Relaxed structures from a DFT study of the aqueous cleavage of the Si-Si bond of Si(GeH3)2(OH)-SiH3 (a cluster model of SiGe) by HF2⁻; 3 further explicit waters

They can include metastable forms and fragments. Learned potentials proposed many of the starting structures.

An intermediate (2 F, 2 Ge, 17 H, 4 O and 2 Si atoms, charge -1, singlet), relaxed in B3LYP-D4 in a continuum of water:
27
pbc="F F F"
O -0.1 -1.513 0.198
Si 0.005 -1.016 1.763
Ge -1.882 0.351 2.341
Ge 2.191 -0.225 2.364
Si 0.505 2.176 -0.704
F -0.205 -2.393 2.645
F 0.483 -0.784 -3.868
O -2.434 -1.178 -1.235
O -1.249 0.544 -2.945
O 1.839 -1.031 -1.522
H 0.656 -1.355 -0.449
H -2.885 -0.454 3.199
H -1.43 1.574 3.162
H -2.619 0.851 1.083
H 2.829 -1.208 3.374
H 2.104 1.158 3.035
H 3.118 -0.126 1.139
H 0.302 1.52 0.662
H 0.821 3.576 -0.186
H 1.964 1.728 -0.869
H -3.021 -0.691 -0.635
H -1.624 -1.349 -0.698
H -0.316 -0.177 -3.467
H -0.781 1.183 -2.305
H -1.765 -0.065 -2.346
H 1.412 -0.99 -2.408
H 2.082 -0.106 -1.329
